We ran rev-vdW-DF2 on an additional CH₃ adsorbed on Co/Si-terminated CoSi(100) precovered with 6.8 CH₃ per square nanometre (surface cell area 1.17 nm²) (remark: the layer rearranges into a higher form than its reference, and a lower one may exist) and found that its net QTAIM charge on the adsorbate is -0.60 e, its change in work function due to adsorption is 0.12 eV and its top harmonic vibrational frequency of the adsorbed species is 3036 cm⁻¹.
When SiH2I adsorbed on Si-terminated C54-TiSi2(111) precovered with 3.9 (Cp) per nm² (surface cell area 1.82 nm²) is calculated with rev-vdW-DF2 (remark: the layer has a lower arrangement that the search missed), the net QTAIM charge on the adsorbate is -0.22 e, the change in work function due to adsorption is 0.11 eV and the top harmonic vibrational frequency of the adsorbed species is 2230 cm⁻¹.
We ran rev-vdW-DF2 on N₂O* on Rh(111) with C5H5 preadsorbed at 1.9 nm⁻² (surface cell area 1.57 nm²) and found that its net QTAIM charge on the adsorbate is -0.75 e, its change in work function due to adsorption is 0.31 eV and its top harmonic vibrational frequency of the adsorbed species is 1519 cm⁻¹.
When NH₂ on the (111) face of fluorinated bixbyite In₂O₃ with 10.1 F/nm² (0.56 intact molecules per nm²) is calculated with r2SCAN+rVV10 (remark: a self-trapped state could be lower; the gap nearly closes, so it's sensitive to the cell and method; one of several forms of this termination; a bond of the surface opens), the net atoms-in-molecules (Bader) charge on the adsorbate is 0.28 e, the VL shift upon adsorption is -0.63 eV and the adsorbate magnetic moment, Hirshfeld spin analysis, magnitude is 0.00 μB.
We ran rev-vdW-DF2 on SiH₄ at Si-terminated MoSi₂(112) (tetragonal polymorph) precovered by 1.8 C₆H₆ per nm² (surface cell area 1.65 nm²) and found that its net QTAIM charge on the adsorbate is -0.02 e, its change in work function due to adsorption is 0.01 eV and its top harmonic vibrational frequency of the adsorbed species is 2166 cm⁻¹.
When acetic acid adsorbed on Cu(100), with half a layer of Cl in fourfold hollows (c(2×2)) (0.99 intact molecules per nm²) is calculated with r2SCAN+rVV10, the net atoms-in-molecules (Bader) charge on the adsorbate is -0.01 e and the adsorbate-induced work function change is -0.29 eV.
We ran rev-vdW-DF2 on adsorbed AlI₃ on RhAl(110) (mixed Al/Rh termination, Al precoverage 15.8 nm⁻²) (surface cell area 1.01 nm²) (remark: the surface itself rearranges) and found that its net QTAIM charge on the adsorbate is -1.18 e, its change in work function due to adsorption is 0.28 eV and its top harmonic vibrational frequency of the adsorbed species is 285 cm⁻¹.
When Ir(CH2CHCHCH2)Cp adsorbed on Ir(111) precovered with 1.9 (Cp) per nm² (surface cell area 1.61 nm²) is calculated with rev-vdW-DF2 (remark: the layer has a lower arrangement that the search missed), the net QTAIM charge on the adsorbate is -0.03 e, the change in work function due to adsorption is 0.03 eV and the top harmonic vibrational frequency of the adsorbed species is 3158 cm⁻¹.
We ran rev-vdW-DF2 on SiH2CH3 adsorbed on Si-terminated PtSi(011) (axes b < a < c) precovered with 17.7 Pt per nm² (1.58 nm² cell) (remark: an adsorbed state may be short-lived) and found that its net QTAIM charge on the adsorbate is 0.68 e, its change in work function due to adsorption is -0.33 eV and its top harmonic vibrational frequency of the adsorbed species is 3029 cm⁻¹.
We ran r2SCAN+rVV10 on AlEt3 adsorbed on bare Al(111) (0.91 intact molecules per nm²) (remark: some Bader basins are ill defined) and found that its net atoms-in-molecules (Bader) charge on the adsorbate is -0.19 e.
We ran rev-vdW-DF2 on SiH₂Cl₂ adsorbed on the Si-terminated TaSi₂(10-12) surface pre-covered by 17.7 Ta nm⁻² (surface cell area 1.53 nm²) (remark: the surface itself rearranges; an adsorbed state may be short-lived; it may split as it lands; the layer has a lower arrangement that the search missed) and found that its net QTAIM charge on the adsorbate is -1.31 e, its change in work function due to adsorption is 0.06 eV and its top harmonic vibrational frequency of the adsorbed species is 1421 cm⁻¹.
We ran rev-vdW-DF2 on an adsorbed H atom on the Al-terminated Al₃Ta(110) surface precovered with 8.6 CH₃O/nm² (surface cell area 1.4 nm²) (remark: the layer has a lower arrangement that the search missed) and found that its net QTAIM charge on the adsorbate is -0.61 e, its change in work function due to adsorption is -0.03 eV and its top harmonic vibrational frequency of the adsorbed species is 1653 cm⁻¹.
When CH₂CH₂I on Br-precovered Mo(110) (5.3 Br/nm²) (surface cell area 1.12 nm²) is calculated with rev-vdW-DF2 (remark: the layer rearranges into a higher form than its reference, and a lower one may exist; an adsorbed state may be short-lived), the net QTAIM charge on the adsorbate is -0.44 e, the change in work function due to adsorption is -0.38 eV and the top harmonic vibrational frequency of the adsorbed species is 3039 cm⁻¹.
When CH₂CCHCCH₂ on Al/Cu-terminated η2-CuAl(001) (axis setting b < c < a) is calculated with rev-vdW-DF2, the net QTAIM charge on the adsorbate is -2.36 e, the ΔΦ upon adsorption (1 adsorbate per 1.23 nm²) is 0.09 eV and the top harmonic vibrational frequency of the adsorbed species is 2995 cm⁻¹.
We ran rev-vdW-DF2 on Ni(iPr-dad) adsorbed on Al-terminated NiAl(100) (iPr-dad: 1,4-diisopropyl-1,4-diazabutadiene) and found that its net QTAIM charge on the adsorbate is -3.00 e, its ΔΦ upon adsorption (1 adsorbate per 1.49 nm²) is -0.71 eV and its top harmonic vibrational frequency of the adsorbed species is 3020 cm⁻¹.
We ran r2SCAN+rVV10 on NbCl₅ adsorbed on TiN(111) terminated by a NH monolayer that continues the N sublattice (1.08 intact molecules per nm²) (remark: an idealized termination) and found that its net atoms-in-molecules (Bader) charge on the adsorbate is -0.78 e, its adsorbate-induced work function change is 2.42 eV and its adsorbate magnetic moment, Hirshfeld spin analysis, magnitude is 0.90 μB.
When SiH2Cl adsorbed on Ni/Si-terminated NiSi(111) precovered with 1.9 (EtCp) per nm² (1.54 nm² cell) is calculated with rev-vdW-DF2, the net QTAIM charge on the adsorbate is -0.21 e, the change in work function due to adsorption is 0.25 eV and the top harmonic vibrational frequency of the adsorbed species is 2126 cm⁻¹.
We ran r2SCAN+rVV10 on AsH₃ adsorbed on the clean Pd(111) surface (0.95 intact molecules per nm²) (remark: at best metastable, as a reacted form is lower in r2SCAN+rVV10) and found that its net atoms-in-molecules (Bader) charge on the adsorbate is 0.28 e and its adsorbate-induced work function change is -0.54 eV.
When SiF₄ on clean monoclinic HfO₂(001) (0.95 intact molecules per nm²) is calculated with r2SCAN+rVV10 (remark: the surface is metastable, as it has a lower form; at best metastable, as a reacted form is lower in r2SCAN+rVV10; a bond of the surface opens), the net atoms-in-molecules (Bader) charge on the adsorbate is -0.01 e and the VL shift upon adsorption is 0.35 eV.
When SiF₄ adsorbed on bare bixbyite-structured Y₂O₃(111) (0.52 intact molecules per nm²) is calculated with r2SCAN+rVV10 (remark: at best metastable, as a reacted form is lower in r2SCAN+rVV10), the net atoms-in-molecules (Bader) charge on the adsorbate is -0.10 e and the VL shift upon adsorption is 0.51 eV.
When O₂ adsorbed on fluorinated anatase TiO₂(001) with 4.7 terminal F per nm² (0.78 intact molecules per nm²) is calculated with r2SCAN+rVV10 (remark: the real surface's reconstruction is left out), the net atoms-in-molecules (Bader) charge on the adsorbate is 0.00 e, the VL shift upon adsorption is -0.08 eV and the adsorbate magnetic moment, Hirshfeld spin analysis, magnitude is 1.97 μB.
We ran r2SCAN+rVV10 on CO adsorbed on GaN(0001), with H on three in four of the top Ga atoms (coverage 0.95 per nm², intact) (remark: the slab has an unscreened polarization field) and found that its net atoms-in-molecules (Bader) charge on the adsorbate is 0.05 e and its VL shift upon adsorption is -0.40 eV.
When SiH2Cl2 adsorbed on fluorinated rutile GeO2(110), with 5.6 terminal F and 5.6 bridging F per nm² (coverage 0.93 per nm², intact) is calculated with r2SCAN+rVV10 (remark: at best metastable, as a reacted form is lower in r2SCAN+rVV10), the net atoms-in-molecules (Bader) charge on the adsorbate is 0.04 e and the VL shift upon adsorption is -0.29 eV.
We ran r2SCAN+rVV10 on SiMe4 adsorbed on Si(100)-(2×1), with one NH2 and one H on each dimer, and every NH2 on the same side of the row (0.85 intact molecules per nm²) and found that its net atoms-in-molecules (Bader) charge on the adsorbate is 0.00 e and its VL shift upon adsorption is -0.20 eV.